## Fm-3m CdF2(110) on Cmc21 Bi2SiO5(100)
r²SCAN+rVV10 with HSE06 band edges results
valence band offset Ev(CdF₂) − Ev(Bi₂SiO₅): -2.42 eV
conduction band offset Ec(CdF₂) − Ec(Bi₂SiO₅): -0.937 eV